DFT results

GGA-PBEsol gives carbon atoms inserted at random interstitial positions in TiSi (titanium monosilicide) in Pnma (N_defects/N_sites = 6.2/100) (remark: the interstitials may not be on their most stable site) a root-mean-square displacement of the atoms from their lattice sites of 0.12 Å, a largest principal strain against the perfect crystal at equal volume (in any cell, uncertain by up to 2 points) of 2.7 %, a mean number of Si neighbors of an interstitial of 2 and a mean number of Ti neighbors of an interstitial of 4. GGA-PBEsol predicts that randomly distributed Co_Cu substitutional defects in CuAl2 (copper dialuminide) in I4/mcm (concentration 9% on the copper sublattice, 2.9 per 100 sites overall) has a root-mean-square displacement of the atoms from their lattice sites of 0.05 Å and a largest principal strain against the perfect crystal at equal volume (in any cell, uncertain by up to 2 points) of 0.6 %. GGA-PBEsol predicts that randomly distributed Br_Ir substitutional defects in Ir (iridium) in Fm-3m (N_defects/N_sites = 2.9/100) has a root-mean-square displacement of the atoms from their lattice sites of 0.06 Å and a largest principal strain against the perfect crystal at equal volume (in any cell, uncertain by up to 2 points) of 0.1 %. GGA-PBEsol gives randomly distributed Mo_Ti substitutional defects in TiSi2 (titanium disilicide) in Fddd (concentration 9% on the titanium sublattice, 2.9 per 100 sites overall) a root-mean-square displacement of the atoms from their lattice sites of 0.02 Å and a largest principal strain against the perfect crystal at equal volume (in any cell, uncertain by up to 2 points) of 0.2 %. GGA-PBEsol gives randomly placed V atoms on Ni sites in NiSi in Pnma (12.0 per 100 lattice sites, or 24% of the Ni sites, begun with parallel moments) (remark: a cell changed shape, which a film might not allow) a root-mean-square displacement of the atoms from their lattice sites of 0.15 Å and a largest principal strain against the perfect crystal at equal volume (in any cell, uncertain by up to 2 points) of 10.0 %.